First-principles data

* BeHgGeSe4 (I-4), Sb substituting for Ge, 1 in 5: DFT-r2SCAN ΔE_sub 1.27 eV
* β-MgMoO4, Mo-site Mn (Mn_Mo) (site 2 of 2), 1 in 4: DFT-HSE06 (remark: doubtful: it includes the strain energy of another functional's geometry) ΔE_sub 5.19 eV
* Al1 Mo1 N1 Ti1 (P63mc), Mo-site W (W_Mo), 1 in 8: DFT-r2SCAN ΔE_sub 0.41 eV
* Pt1 S4 Ti1 (P-3m1), S-site Cl (Cl_S) (next to 3 Ti), 1 in 16: vdW-DF2 (remark: doubtful: it includes the strain energy of another functional's geometry) ΔE_sub -0.65 eV
* ordered Mg0.75Zn0.25Pt (C2/m), Mg-site Pb (Pb_Mg) (next to 8 Pt and 4 Zn), 1 in 12: DFT-PBEsol ΔE_sub 2.11 eV
* Al3 Nb4 (Cmmm), Al-site Zn (Zn_Al), 1 in 12: DFT-PBEsol ΔE_sub 0.15 eV
* Pt2Cu (P3m1), Pd substituting for Pt (site 1 of 4), 1 in 24: PET-MAD-S 1.6 (machine-learned potential) ΔE_sub 0.06 eV
* LuAuAl (P31m), Y substituting for Lu, 1 in 9: DFT-PBEsol ΔE_sub -0.09 eV
* C1 Hf1 N2 Nb3 (C2), Nb-site vanadium (site 3 of 3), 1 in 15: DFT-r2SCAN ΔE_sub 0.42 eV
* SnSiGe2 (Pmc21), Sb substituting for Sn (site 1 of 2), 1 in 8: r2SCAN+SOC (remark: doubtful: it includes the strain energy of another functional's geometry) ΔE_sub 0.58 eV
* C1 S1 V2 (R-3m), S-site I (I_S), 1 in 7: DFT-PBEsol ΔE_sub 3.01 eV
* PtPdAgGa (P4mm), Pb substituting for Ga, 1 in 8: DFT-HSE06 ΔE_sub 2.37 eV
* Hf2ZnSi (P-1), Pb substituting for Si, 1 in 8: PET-OMat-S (machine-learned potential) ΔE_sub 2.31 eV
* Cl1 Sb1 Se1 (R-3m), Sb-site Pb (Pb_Sb), 1 in 8: HSE06+D3(BJ) (remark: doubtful: it includes the strain energy of another functional's geometry) ΔE_sub 0.02 eV
* Ca1 O3 Sr2 (P-3m1), Sr-site Ba (Ba_Sr), 1 in 8: DFT (LDA) (remark: doubtful: it includes the strain energy of another functional's geometry) ΔE_sub 0.82 eV
* Co1 Ir2 Mo1 (Cmcm), Co-site Rh (Rh_Co), 1 in 8: DFT-HSE06 ΔE_sub -1.16 eV
* LiNbO3-type ZnGeO3 (R3c), Zn-site Rh (Rh_Zn), 1 in 8: AM05 (remark: doubtful: it includes the strain energy of another functional's geometry) ΔE_sub 3.01 eV
* Cu6 Pd6 Y1 (C2/m), Pd-site In (In_Pd) (site 3 of 3), 1 in 12: DFT-HSE06 ΔE_sub -0.27 eV
* Au1 Cu4 Zn4 (I4/mmm), Zn-site In (In_Zn), 1 in 12: DFT-HSE06 (remark: doubtful) ΔE_sub 0.38 eV
* Na3Mn2SbO6 (C2/m), Zn substituting for Mn, 1 in 6: DFT-PBEsol ΔE_sub -0.32 eV
* Ga3 La2 Rh4 Zn1 (P-4m2), Zn-site Li (Li_Zn), 1 in 4: DFT-r2SCAN ΔE_sub 0.38 eV
* Se1 Te5 Zn6 (Pmm2), Zn-site Al (Al_Zn) (site 1 of 4), 1 in 12: MACE-MPA-0 (machine-learned potential) ΔE_sub 0.42 eV
* anticotunnite Mg2Si, Mg-site Sn (Sn_Mg) (12-fold site), 1 in 16: DFT (LDA) (remark: doubtful: it includes the strain energy of another functional's geometry) ΔE_sub 0.67 eV
* stannite Cu2CdSnSe4 (I-42m), Cu-site Sc (Sc_Cu), 1 in 10: DFT-HSE06 ΔE_sub -0.96 eV